Within r²SCAN+rVV10, a shorted metal-insulator-metal capacitor with WSi$_2$(110) electrodes and a wurtzite GaN(0001) dielectric (8 cation planes thick, tetragonal WSi2 strained to fit the film, abrupt single-domain model, at the interface that the polarization points away from) (remark: not checked against measurements; the electrode is strained by up to 6.1%; an electrode reconstructed) is found to have an areal density of contacts from the film's Ga to the electrode's W of 6.3 per nm², a shortest length of contacts from the film's Ga to the electrode's W of 3.10 Å and a mean length of contacts from the film's Ga to the electrode's W of 3.25 Å.